Simulation summary

## scheelite strontium tungsten oxide
r2SCAN+U results
elongation of the equilibrium shape: 1
flatness of the equilibrium shape: 1.18
share of the equilibrium shape on its main form of face: 38 %
mean surface energy of the equilibrium shape: 0.64 J/m²
formation energy of a 5 nm particle: -2.753 eV per atom
sphericity of the equilibrium shape: 0.941